Within HSE06+D3(BJ), trigonal HfSeTe (P3m1) (ε_biax = +2% in the (0001) plane) is found to have a calculated direct band gap of 1.345 eV, a strain energy of 6.938 meV atom⁻¹ and a mean biaxial stress (tension positive) of 2.244 GPa.
Within MACE-MPA-0+D3(BJ) (machine-learned potential), rhombohedral In2Ga5As7 (R3m) (remark: without LO-TO splitting) is found to have a maximum zone-center phonon frequency (no LO-TO splitting) of 260 1/cm.
Within r²SCAN, monoclinic MgWS4 (P2/c) (ε_biax = -3% in the (100) plane) is found to have a lattice constant a of 5.905 Å, a lattice parameter b of 6.956 Å, a c of 5.829 Å, a ρ_calc of 4.667 g cm⁻³, an avg. NN distance r_NN of 2.312 Å and a minimum distance from W to its nearest neighbors of 2.222 Å.
tetragonal Ti2Rh (I4/mmm) (-2% [001] uniaxial strain) was studied in HSE06, where its calculated E_gap equals 0.00 eV. Experiment gives unstrained Ti2Rh (phase not stated) a band gap of 0 eV (a metal, no gap).
Within r²SCAN+rVV10, BaIrNiCu (R3m) (+1.6% biaxial strain in the (0001) plane, other dimensions held) is found to have an average DOS within approximately ±0.2 eV of the Fermi level of 0.567 states/eV per atom, an average electron speed at the Fermi level of 2.866 10⁵ m/s, a strain energy of 10.14 meV atom⁻¹ and a mean biaxial stress (tension positive) of 4.722 GPa.
Within r²SCAN+D3(BJ), Zr3SSe3Te2 (P3m1) is found to have a V/N of 26.8 Å^3/atom.
cubic CdSe (Fm-3m) (ε_biax = +2% in the (001) plane) was studied in PBEsol, where its bulk resistivity × MFP, basal plane equals 53.52 10⁻¹⁶ Ω m², its c-axis resistivity–mean free path product equals 33.72 10⁻¹⁶ Ω m², its strain energy equals 6.873 meV atom⁻¹ and its mean biaxial stress (tension positive) equals 2.404 GPa.
monoclinic Ba2SiSe4 (P21/m) was studied in r²SCAN, where its mean shortest distance from Se to any other atom equals 2.271 Å.